First-principles data

Within GGA-PBEsol, the KLiRhF6 (11-20) surface (space group #149) (7.8 Å film) is found to have a calculated electronic band gap of 0.00 eV.